Simulation summary

1. Ni6Sn6V5 in Cm, No. 8: r2SCAN (remark: the magnetic order is undecided) largest local moment 1.30 μB, net magnetization 0.04 T, magnitude of the spin polarisation of the Fermi-level density of states 89 %
2. DyNi2P2 in I4/mmm, No. 139: r2SCAN shear modulus 93 GPa, elastic modulus 234 GPa
3. kusachiite (copper bismuth oxide), (001)-oriented surface: r2SCAN surface energy 0.47 J m⁻²
4. Na2Pb2Se2Te in R-3m, No. 166: HSE06 with spin-orbit coupling Eg,dir − Eg (HSE06+SOC) 0.00 eV, HSE06 energy gap without minus with spin-orbit interaction 0.66 eV
5. B3C3Y in Pm-3n, No. 223: HSE06 enthalpy of formation -0.11 eV/atom
6. Fe8Ga in I4/mmm, (110) surface: RPBE RPBE adsorption energy of N -0.78 eV
7. CoO4RhTl in Pnma, No. 62: r2SCAN D_calc 8.15 g/cm^3, E_compound − E_competing phases 128 meV per atom, cohesive energy Ec 4.29 eV/atom, density of states at the Fermi level 0.23 per eV per atom
8. Ca3ErLiO5 in Cc, No. 9: r2SCAN enthalpy of formation -3.20 eV/atom
9. Si37C35 in P3m1: r2SCAN r2SCAN electronic dielectric constant 6.88
10. AsSc5Se4 in Immm, No. 71: r2SCAN calculated Eg 0.00 eV
11. FeO6Ti2V in P1, No. 1: r2SCAN+U shear modulus 80 GPa, elastic modulus 211 GPa
12. GaMo2N (10-10) surface in P6_3/mmc, No. 194: PBEsol surface energy 1.44 J m⁻²
13. B2NiTa (116) surface in I4_1/amd, No. 141: r2SCAN surface energy 2.62 J m⁻²
14. Pd27Rh3Y10 in I4/m, No. 87, C interstitial (C(i)): r2SCAN binding energy of a single interstitial C atom 1.87 eV, volume occupied by a single inserted C atom 3.9 Å3, net spin moment change of the simulation cell after inserting one carbon atom -3.04 μB
15. Ca4O9Ta2 (0001) surface in P-3c1, No. 165: G₀W₀@r2SCAN, with the vacuum from r2SCAN ionisation potential of the most stable crystal face from one-shot GW 5.23 eV, EA (G0W0, most stable surface) -1.81 eV
16. LaBeGe in P63/mmc, (10-12) surface: r2SCAN (remark: on (10−12), next to Be and La) r2SCAN energy of CH4 fragments coadsorbed on neighboring sites -0.75 eV
17. Cd2Ir2O7 in Fd-3m: r2SCAN enthalpy of formation -1.04 eV/atom
18. Cd3Sn in Pmmn: r2SCAN cell volume per atom 24.3 Å³/atom
19. K2Y3BO4N2 in R-3m: r2SCAN bulk modulus B 93 GPa
20. Ga5O6N in C2/m: HSE06 calculated minimum direct band gap 3.70 eV
21. BeCu2SiTe4 (210) surface in Pc, No. 7: r2SCAN surface energy 0.40 J m⁻²
22. NPt2Y4 in Fd-3m, No. 227: r2SCAN enthalpy of formation -1.31 eV/atom
23. NiPt7 in Fm-3m, (331) surface: r2SCAN surface energy 1.97 J m⁻²
24. TlLaSe2 in R-3m: r2SCAN+rVV10 shear modulus 21 GPa, elastic modulus 55 GPa
25. zinc blende strontium sulfide: r2SCANh enthalpy of formation -2.16 eV/atom; vs measured: SrS (Fm-3m): formation enthalpy -472.4 kJ/mol, or -2.448 eV/atom (298 K)
26. Lu4PbSe3 in I4/mmm, No. 139: r2SCAN+rVV10 D_calc 10.01 g/cm^3, cohesive energy Ec 5.22 eV/atom, density of states at the Fermi level 0.31 per eV per atom
27. NaLiRh5CuAu4In20 in Cm: r2SCAN enthalpy of formation -0.36 eV/atom
28. CaMgO6TaY (010) surface in Pc, No. 7, against: SiC: HSE06, as a correction to r2SCAN (remark: about 0.4 eV more on a face of like energy) IP (HSE06) 7.75 eV, electron affinity χ calculated with HSE06 1.72 eV
29. As4BGa3 (100) surface in Pmn2_1, No. 31: r2SCAN surface energy 0.66 J m⁻²
30. LaP2Pt6Sr in P4/nmm, No. 129: r2SCAN shear modulus 60 GPa, elastic modulus 160 GPa
31. Cd4SSeTe2 in I-4, No. 82: r2SCAN+rVV10 bulk modulus B 50 GPa
32. K2CaSnSe4 in I-42m: r2SCAN+rVV10 calculated Eg 2.35 eV